Computed values

- Ca$_{2}$K$_{3}$O$_{6}$Ta [C2/m, no. 12]: r2SCAN meta-GGA ΔH$_{f}$ -2.72 eV atom⁻¹
- Am2SnS5 [Pbam]: r2SCAN meta-GGA volume 21.4 Å3/atom
- C$_{11}$H$_{13}$BrN$_{2}$O$_{2}$ [P2$_{1}$, no. 4]: r²SCAN with spin–orbit coupling spin-splitting energy ΔE (VB) 0.00 meV, conduction band spin-splitting energy 0.00 meV
- La$_{2}$N$_{3}$Zn$_{2}$ [C2/m, no. 12]: r2SCAN meta-GGA reflectance dip wavelength 620 nm, reflectivity at the dip 24 %
- AlNS2Cl6 [P21/m]: r²SCAN+rVV10 electron band mass 6.10 mₑ
- CsYPuBr6 [P-31c]: r²SCAN+rVV10 ab-plane hole mass 39 mₑ
- Zr2PdZn [I4/mmm]: r2SCAN meta-GGA real permittivity ε′ at 633 nm -9.7, imaginary relative permittivity (2nk) at 633 nm 11
- BaF$_{6}$Zn$_{2}$ [P$\bar{3}$1m, no. 162]: r2SCAN meta-GGA Bader volume averaged over Ba sites 26.1 Å^3, Bader volume averaged over Zn sites 8.6 Å^3, Bader volume averaged over F sites 15.7 Å^3
- NbI$_{3}$ (niobium triiodide) [C2/m, no. 12]: r²SCAN+rVV10 single-crystal elastic constant C44 9.1 GPa, single-crystal elastic constant C55 9.2 GPa, single-crystal elastic constant C66 9.1 GPa, single-crystal elastic constant C15 0.3 GPa, single-crystal elastic constant C25 -0.1 GPa, single-crystal elastic constant C35 -0.2 GPa
- KLi$_{2}$S$_{4}$Sb [I$\bar{4}$2m, no. 121]: r2SCAN meta-GGA EFG tensor eigenvalue V$_{zz}$ for K 0.44 ×10²¹ V/m², asymmetry parameter of the electric field gradient at K 0.00, size of the K NMR quadrupolar coupling C$_{Q}$ 0.639 MHz, highest nuclear quadrupole resonance frequency of potassium 0.320 MHz, EFG tensor eigenvalue V$_{zz}$ for Li 0.158 ×10²¹ V/m², asymmetry parameter of the electric field gradient at Li 0.00
- Co$_{3}$Sc$_{2}$Sn [P6$_{3}$/mmc, no. 194]: r2SCAN meta-GGA partial DOS of Sc 3d states at E$_{F}$ per eV and Sc atom 0.59, partial DOS of Co 3d states at E$_{F}$ per eV and Co atom 0.44, partial DOS of Sn 5s states at E$_{F}$ per eV and Sn atom 0.018, partial DOS of Sn 5p states at E$_{F}$ per eV and Sn atom 0.24
- CaSn$_{2}$Zn$_{2}$ [C2/m, no. 12]: r2SCAN meta-GGA Im ε$_{inter}$ at ħω = 0.5 eV 9.8, Im ε$_{inter}$ at ħω = 0.75 eV 23, Im ε$_{inter}$ at ħω = 1 eV 24, Im ε$_{inter}$ at ħω = 1.25 eV 34, Im ε$_{inter}$ at ħω = 1.5 eV 43, Im ε$_{inter}$ at ħω = 2 eV 33
- Al$_{3}$Pd$_{2}$Sc [P6/mmm, no. 191]: r2SCAN meta-GGA bulk modulus 128 GPa
- Bi$_{2}$Na$_{3}$Se$_{6}$U [C2/m, no. 12]: r²SCAN+rVV10 E(VB) − E(VB−1) in the spin channel of the valence-band maximum 0.02 eV
- Cr$_{5}$InSe$_{8}$ [F$\bar{4}$3m, no. 216]: r2SCAN meta-GGA ΔH$_{f}$ -0.81 eV atom⁻¹
- BiLa$_{3}$O [Pm$\bar{3}$m, no. 221]: r²SCAN+rVV10 mean net atomic charge of La from Bader analysis 1.08 e, mean net atomic charge of Bi from Bader analysis -1.76 e, mean net atomic charge of O from Bader analysis -1.48 e